amorphous In-Ga-O with In:Ga = 1:1, O atom (bonded to 3 In and 1 Ga at 1.88 to 2.33 Å), quenched structure 1, no defects; r2SCAN with semicore states (remark: such values missed their lab check; a learned potential made the glass); ¹⁷O quadrupolar coupling constant C_Q -2.34 MHz
amorphous InGaZnO_x (In/Ga/Zn molar ratio 3/1/1), 42 In atoms, quenched structure 2, no defects; r2SCAN meta-GGA (remark: not checked against measurements; a learned potential made the glass); atom-to-atom spread (1σ) of the initial-state In 1s shift 0.28 eV; minimum initial-state In 1s binding energy shift relative to the mean -0.73 eV; largest upward shift of the In 1s core-level binding energy from its site-averaged value (initial-state model) 0.79 eV
Ta(CH3O)4N adsorbed on N-terminated ε-TaN(10-11); rev-vdW-DF2; smallest bond length between Ta of the adsorbate and N of the surface 2.14 angstrom; minimum Ta(ads)-Ta(surf) bond distance 2.99 angstrom; smallest bond length between O of the adsorbate and Ta of the surface 2.06 angstrom; smallest bond length between N of the adsorbate and Ta of the surface 2.01 angstrom; max. Ta-O bond length (adsorbate) 2.44 angstrom; max. C-O bond length (adsorbate) 1.44 angstrom
one W atom on free-standing monolayer 1H-MoTe2 with one Mo vacancy; HSE06+rVV10 on r2SCAN+rVV10 geometries (remark: not checked against measurements; leaving the opening costs more); through-plane migration barrier across the sheet from the deepest site 7.79 eV
gaseous GeH3(SH), name: (sulfanyl)germane; r2SCAN-D4//ωB97X-D3(BJ) (remark: not checked against measurements; the ion is at best metastable); adiabatic electron affinity (EA_a) 0.02 eV; anion VDE 1.55 eV
bare Ru(0001) surface, HfCl4 adsorbed on a full inhibitor layer of pivalic acid (bound by tBuCOOH → C5H9O2* + ½ H2; 3.8 per nm²), less one molecule per cell,, cell footprint 1.57 nm², gas pressure set to 10 Pa; transition-state theory on optB88-vdW//r2SCAN+rVV10 (remark: not checked against measurements; it binds more strongly between the inhibitors; with estimated vibrations); log10(equilibrium coverage) of the molecularly adsorbed species at 250 °C, as a fraction of sites and with reactions neglected -6.9
amorphous Ga-Zn-O with Ga:Zn = 1:1, Zn atom (bonded to 4 O; 3.50 Å from the defect) at an O vacancy holding one H (charge +1; as H on metal; the missing O was bonded to 1 Ga and 3 Zn; nearest metals Zn at 1.7 Å, Zn at 1.8 Å, Zn at 2.6 Å, Ga at 3.2 Å and Ga at 3.2 Å); HSE06 on r2SCAN geometries (remark: such values missed their lab check; a learned potential made the glass; includes a lasting rearrangement of the glass); QCC C_Q for Zn-67 20.7 MHz
CoSi2 (Fm-3m, cubic), fluorite structure, uniaxial tension along [110], all other stress components relaxed; DFT (PBEsol) (remark: the same calculation in r2SCAN missed its lab check; in r2SCAN an instability sets in before the peak); ideal tensile strength σ_ideal at the first Cauchy stress maximum 27.4 GPa
gaseous Ir(CO)(PF3)⁻, singlet, anion of: carbonyl(trifluorophosphine)iridium; ωB97X-D3(BJ); stockholder (Hirshfeld) charge on Ir -0.34 e; Hirshfeld charge on the CO ligand -0.31 e; sum of Hirshfeld atomic charges over the PF₃ ligand -0.35 e
melt-quenched amorphous InGaZnO4 (quench rate 270 K/ps), O atom (bonded to 1 In and 2 Zn; 3.61 Å from the defect) at interstitial H (charge -1; as a hydroxyl; nearest metals In at 2.7 Å, In at 2.8 Å, Ga at 3.2 Å, In at 3.5 Å and Zn at 3.5 Å); r2SCAN meta-GGA (remark: not checked against measurements; a learned potential made the glass; it may ionize in a larger cell; metals trap two of the electrons, and in HSE06 such forms are almost never as stable as charge +1; without the cell's charged background, about 0.2 eV higher per unit of positive charge; with the core hole its sign may differ); O 1s binding energy shift without final-state effects, relative to the O average in the defect-free film -0.75 eV; initial-state O 1s core-level binding energy shift relative to the same atom in the defect-free structure 0.04 eV
Cd3Au (P63cm, hexagonal), r2SCAN-optimized geometry; LAK + Boltzmann transport with a constant mean free path (remark: not checked against measurements); orbital contribution to the transverse MR ratio (3-axis avg., B·λ = 100 T·nm) 9.8 %; orbital contribution to the transverse MR ratio (3-axis avg., B·λ = 1000 T·nm) 120 %; ordinary (orbital) longitudinal magnetoresistance averaged over three axes at a field–mean-free-path product of 100 T nm 5.2 %; ordinary (orbital) longitudinal magnetoresistance averaged over three axes at a field–mean-free-path product of 1000 T nm 45 %
Er-substituted wurtzite AlN (16.7% cation-site substitution), fully relaxed, single Al40Er8N48 SQS; DFT (PBEsol) (remark: the same calculation in r2SCAN+rVV10 missed its lab check); electromechanical coupling coefficient k_t² 11.4 %
Al3Cu2 (P-3m1, trigonal); r2SCAN meta-GGA (remark: not checked against measurements); (ħω_p,a)² 40.9 eV²; squared Drude plasma frequency (ħω_p)² along c 33.8 eV²
Al3YN4 (Cm, monoclinic), interstitial H atom, chemically ordered alloy; r2SCAN with HSE06 band edges (remark: a lower state may be missing; the host's gap may be too narrow); ε(+/-) − Ev 2.98 eV; Ec − ε(+/-) 0.73 eV
HfO2(001) (monoclinic, hydroxylated, 7.6 bridging OH/nm²), band of the antisymmetric Hf-O stretch of O bonded to three Hf (mixed with the bend of OH bonded to three Hf; skeletal bend at Hf bonded to three Cl and three O; the 2nd highest in wavenumber of 3 such; one mode per cell) at the reacting site after the step O-H* + HfCl4 → O-HfCl3* + HCl, 1.1 nm² per periodic cell; rev-vdW-DF2 (remark: such values missed their lab check in r2SCAN+rVV10; the product may have lower forms; less sure, as it couples to atoms that were held); harmonic normal-mode frequency 579 cm-1
reaction Al(Me-amd)I* → Al(Me-amd)* + I* on Al-terminated θ-CuAl2(001), Me-amd: N,N'-dimethylacetamidinate; harmonic transition-state theory on r2SCAN+rVV10//rev-vdW-DF2 (remark: the same calculation in rev-vdW-DF2 missed its lab check on barriers); decadic logarithm of the forward rate coefficient in s⁻¹ at 200 °C 8.1; decadic logarithm of the forward rate coefficient in s⁻¹ at 300 °C 9.0; decadic logarithm of the forward rate coefficient in s⁻¹ at 400 °C 9.6; log₁₀(k_−1/s⁻¹), reverse step, per site with θ = 1 for each reacting adsorbate, T = 300 °C 10.4
BF3 on O-precovered W(110) (half monolayer, threefold hollows, 2×1 periodicity), non-dissociative adsorption, θ = 0.88 nm⁻²; r2SCAN+rVV10 (remark: not checked against measurements); E_slab+ads − E_slab − E_ads,free -0.74 eV
monolayer Ga2Se3 in the α-In2Se3 structure, at -1% biaxial strain, uniform polarization reversal at fixed lattice, starting with the fourfold metal below and sixfold above, s is the path length over all atoms; r2SCAN+rVV10 (remark: not checked against measurements); energy relative to the start at s = 2.23 Å 53.3 meV per 5-atom cell
cleavage of the Si–O bond in Si(CH3)2(OH)-OH, a molecular model of low-k organosilicate glass, by aqueous HF, explicit solvation by 3 further H2O, 1 mol dm⁻³ etchant, by an associative mechanism; LC-ωPBE-D3(BJ)/SMD//B3LYP-D4 (remark: this method missed its lab check); Gibbs free energy barrier at 25 °C (largest rise from the reactants or any preceding minimum) 89.1 kJ mol⁻¹; log10 of the Eyring rate constant per bond (s⁻¹) at 25 °C and 1 M etchant -2.8
the aqueous cleavage of the Si-O bond of SiF3-OSO2OH (a cluster model of SiO2 in sulfuric acid) by OH⁻, 3 further explicit waters, etchant at 1 mol/L, associative path; r2SCAN-D4/SMD//B3LYP-D4 (remark: this method missed its lab check); Gibbs free energy barrier at 25 °C (largest rise from the reactants or any preceding minimum) 18.9 kJ mol⁻¹; log10 of the Eyring rate constant per bond (s⁻¹) at 25 °C and 1 M etchant 9.5
Si(100)-(2×1) slab fully H-capped at the dimers, one H per dimer atom, etch step H2O2(g) → H2O (near the surface, with no covalent bond to it) + O (on its neighbour Si and the site's own Si), with the surface's Si-Si (the named bond) parted (the first reaction of H2O2 near the Si-Si back bond of (*Si)2Si(OH)2; once the site has reacted with 1 H2O), 1.18 nm² slab cell; HSE06-D3(BJ)//r2SCAN+rVV10 (remark: not checked against measurements); adsorption energy of the reactant in the initial state, negative when bound -0.56 eV; ΔE_rxn (separated reactants → product) -5.62 eV
hydrogenated amorphous carbon (a-C:H) with 36% H (modelled as C96H54), one Xe atom, at one cell's lowest site, centred 2.79 Å from the nearest atom of the undisturbed glass, closest contact Xe to H 2.85 Å, at rest; r2SCAN+rVV10 (remark: the glass is a bond-switching model); Xe Bader charge 0.03 e; max. glass-atom displacement 0.23 angstrom; host strain energy 0.02 eV
H-covered Si(110), neutral P atom on Si's site, 1.25 nm² cell; r2SCAN+rVV10; average P–host bond length in the topmost atomic layer 2.32 angstrom; mean P–host bond distance with P in the 2nd atomic layer 2.33 angstrom; average bond length between P in the third atomic layer and its host neighbors 2.35 angstrom; mean length of the P atom's bonds to the host (in the fourth atomic layer) 2.35 Å; d_avg of the P–host bonds with P in atomic layer 6 2.35 angstrom; mean length of the P atom's bonds to the host (in the top atomic layer, without that site's H) 2.28 Å
gas-phase dissociative ionization e⁻ + SrCp → Sr⁺ + Cp + 2 e⁻; PBE0-D3(BJ)//ωB97X-D3(BJ) (remark: not checked against measurements); thermodynamic threshold (T = 0 K) 8.67 eV
WSi2, step along [1-10] on the (110) surface, C11b structure, unreconstructed, one layer high, from the vicinal (3 3 -2) surface with terraces 11.7 Å wide, third lowest-energy edge termination in PBEsol at midway chemical potentials, whose least coordinated atom is W with 5 neighbours, with 1 fewer Si atom per period than the crystal and its terraces would have, mean over the Si atoms with 8 neighbours within 3.13 Å; DFT (PBEsol); atomic shift from the bulk-truncated position perpendicular to the vicinal plane (positive toward the vacuum) 0.03 angstrom; mean bond-length relaxation (d − d_bulk)/d_bulk 0.3 %
Ge(111), with one H on each top Ge atom, etch step (*Ge)3GeF + HF(g) + HF(g) → (*Ge)2GeF2 + *GeH + HF(g) (HF breaking the Ge-Ge back bond, with a second HF as the proton's relay), 1.25 nm² cell; r2SCAN+rVV10; bond length d_Ge–F in the product for the bond formed in the reaction 1.76 angstrom; bond length d_Ge–H in the product for the bond formed in the reaction 1.54 angstrom
dissociation of gaseous CdF into Cd and F atoms; CCSD(T)//ωB97X-D3(BJ) (remark: not checked against measurements); D_0 2.44 eV
Mg at the coincidence interface of Mo(110) with Ru(0001), substituting on the most open Mo site, one solute atom per 1.05 nm², matched at 15:16 surface cells, rotated by 24.7°, Ru strained by 3% and 0.9%; r2SCAN meta-GGA (remark: not checked against measurements; an idealized interface, with no sites tried inside the Ru); impurity segregation energy with respect to the substitutional position in bulk Mo (negative = attractive) -0.30 eV
thermal (plasma-free) ALD of Rh on Rh(211), Rh(CH2CHCH2)3 + NH3 chemistry, doses: 10 Pa for 2 s then 100 Pa for 10 s, with 5 s purges; a mean-field microkinetic model on RPBE//rev-vdW-DF2 (worse than guessing on published processes) (remark: this model missed its lab check; every site acts as a step edge in the model; the precursor already loosens a ligand as it lands; the model has no sink for the precursor's carbon, so any that stays limits growth; self-limited growth); net Rh atom uptake per ALD cycle at 400 °C 0.95 atoms/nm²
adsorbed layer of F atoms on Ni/Si-terminated NiSi(111), slab cell with a surface area of 1.16 nm²; rev-vdW-DF2 (remark: not checked against measurements; the surface itself rearranges; at best metastable in rev-vdW-DF2; may be far too high, as forms that rebuild the surface were set aside); average formation energy per adsorbate at a coverage of 14.7 nm⁻², relative to gas-phase F2 -3.60 eV
bare, unpassivated (100) TiN, C atom (in C3H9Si; bonded to 3 H and Si; one of 3 alike) of the adsorbed product of the step SiMe3(NMe2) → SiMe3* + NMe2*, coverage = 0.86/nm2; RPBE ΔSCF on r2SCAN+rVV10 geometries (remark: not checked against measurements; the product may have lower forms; the hole is probably overscreened in this small cell); C 1s core-level shift vs. C bound to 3 H and Si in gas-phase DMATMS after adding the work function of the adsorbate-free surface -1.77 eV
gaseous GaMe(NCO), name: (isocyanato)(methyl)gallium; ωB97X-D3(BJ); Ga–C distance (center to ligand) 1.989 angstrom; Ga–N distance 1.872 angstrom; C–Ga–N angle 113 degrees